Simulation summary

DFT (PBEsol) run on Na3Au2Br (P4/mmm, tetragonal) finished: mean density of states in a window of roughly ±0.2 eV centred on EF = 0.116 states/eV per atom, G_VRH = 11.73 GPa, Young's modulus E in the Hill approximation = 30.94 GPa, C11 = 37.38 GPa, C12 = 22.70 GPa, C13 = 21.73 GPa
hybrid DFT (HSE06) run on WPd2Ag (P4/mmm, tetragonal), +0.75% biaxial strain in the (001) plane (remark: without LO-TO splitting) finished: highest phonon wavenumber at q = 0 (without LO–TO splitting) = 213 cm^-1
hybrid DFT (HSE06) run on InAlPSb (P3m1, trigonal) finished: calculated lowest direct bandgap = 0.739 eV
r2SCAN+rVV10 run on FePtNi2B2 (Fmm2, orthorhombic) finished: mean density of states in a window of roughly ±0.4 eV centred on EF = 0.635 states/eV per atom, near-EF spin polarization = -29.12 %, max. atomic spin moment ms = 2.670 μ_B
DFT (PBEsol) run on B2 YAu (Pm-3m) finished: mean density of states in a window of roughly ±0.4 eV centred on EF = 0.688 states/eV per atom, G_VRH = 34.06 GPa, Young's modulus E in the Hill approximation = 91.39 GPa, C11 = 135.2 GPa, C12 = 76.61 GPa, C44 = 37.68 GPa
EV93 run on SrBiS2Cl (C2/m) finished: harmonic mean of the directional hole effective masses = 2.770 m_0
hybrid DFT (HSE06) run on ordered Si0.25Ge0.75O2 (P-4, tetragonal), -1.2% biaxial strain in the (001) plane finished: strain perpendicular to the (001) plane = 0.806 %
DFT (PBEsol) run on K2MnCl4Br2 (I4/mmm, tetragonal) finished: magnetization M = 0.33 μB per atom